DFT results

Formula, Space group, System, Method, Remark, Specific surface energy [J/m^2]
ZrPd2Sb, P63/mmc, "(10-10) surface, 3.8 Å film", PET-MAD-S 1.6 (machine-learned potential), doubtful, 1.69
KICl2 (001) surface, C2/c, 17.3 Å thin film, sX-LDA, doubtful: it includes the strain energy of another functional's geometry, 0.08
Rh2BaSb (11-20) surface, R-3m, 6.7 Å thin film, HSE06, doubtful: it includes the strain energy of another functional's geometry, 0.99
GaIn3P4 (100) surface, I-42m, 14.4 Å thin film, PBEsol, -, 1.01
Ca3SiO4Br2 (010) surface, P-1, 14.6 Å thin film, GAM, doubtful: it includes the strain energy of another functional's geometry, 0.42
Pd3Co (100) surface, I4/mmm, 7.6 Å thin film, PBEsol, -, 2.06
Cu5Pd7 (100) surface, C2/m, 10.8 Å thin film, HSE12s, doubtful: it includes the strain energy of another functional's geometry, 1.51
PtMgLiSb (110) surface, F-43m, 9.1 Å thin film, r²SCAN+rVV10, doubtful: it includes the strain energy of another functional's geometry, 0.65
Al2InNAs2 (11-20) surface, P3m1, 3.9 Å thin film, r2SCAN, -, 0.58
Zn2Cd3SeTe4 (11-20) surface, R3m, 8.8 Å thin film, LDA, doubtful: it includes the strain energy of another functional's geometry, 0.34
CrNa3O4 (100) surface, I-42m, 5.0 Å thin film, PET-OMat-S (machine-learned potential), -, 0.64
NbTi (110) surface, I4/mmm, 8.2 Å thin film, r²SCAN+SOC, -, 2.02